a-HfO2 functionalized with OH at 6.7 groups/nm², surface Hf atom (bonded to 6 O, and to Cl of the adsorbate; 1.3 Å below the adsorbate-free surface's top heavy atom) beside reacted GeCl4 (split into Cl3Ge (on O) and Cl (on Hf)), coverage 0.84 per nm² / r2SCAN on r2SCAN+rVV10 geometries (remark: one small patch, and a learned potential made the glass; other products may be lower) / Bader charge of Hf (ground state) 2.65 e / Bader charge of Hf (with the core hole, counting its charge) 2.77 e